DFT results

oxygen vacancy (V_O) close to the interface between amorphous Al2O3 and amorphous InGaZnO4, 1.2 Å into the amorphous Al2O3 from interface 1 / TASK (remark: one site in one model; shallow levels aren't counted; includes a wider rearrangement of the stack; a lower structure may be missing) / thermodynamically stable charge state with EF at the valence band maximum of amorphous InGaZnO4: 2 e / stable charge state at the CBM of amorphous InGaZnO4: 0.00 e
an O vacancy with 2 N in place of 2 O beside it near the interface of amorphous SiO2 on amorphous InGaZnO4 (model 2), 0.5 Å into the amorphous InGaZnO4 from interface 1 / HISS (remark: one site in one model; shallow levels aren't counted) / thermodynamically stable charge state with EF at the valence band maximum of amorphous InGaZnO4: 3 e / stable charge state at the CBM of amorphous InGaZnO4: 0.00 e